1. MnBr2Cl in Pnna: r²SCAN Curie temperature 102 K, mean-field ordering temperature 151 K, paramagnetic Curie temperature θp 151 K, spin wave (SW) bandwidth WSW 36 meV, magnon stiffness 99 meV Å², exchange stiffness parameter 1.6 pJ/m
2. RhPd2Ag in R-3m: r²SCAN Curie temperature 458 K
3. Cd2KCs3F9 in P-3m1, trigonal: r²SCAN Curie temperature 80 K
4. EuPdTl2 in Cmcm: r2SCAN+U Curie temperature 17 K, mean-field ordering temperature 23 K, paramagnetic Curie temperature θp 23 K, spin wave (SW) bandwidth WSW 3.6 meV